Calculations on HfNb3Sn2 (Amm2) with MACE-MPA-0 (machine-learned potential) yield a transverse speed of sound in a polycrystal of 2.495 km/s and an elastic Debye temperature of 307.3 K.
Calculations on Mg3Pd6Ag2Au (C2/m) with PET-OMAD-S (machine-learned potential) yield a transverse speed of sound in a polycrystal of 2.223 km/s and an elastic Debye temperature of 297.9 K.
Calculations on Ca2PbWO6 (C2/m) with HSEsol yield a transverse speed of sound in a polycrystal of 2.368 km/s and an elastic Debye temperature of 330.0 K.
Calculations on Ag3NbSe2Te2 (Cmm2) with DFT (PBEsol) yield a transverse speed of sound in a polycrystal of 1.468 km/s and an elastic Debye temperature of 157.7 K.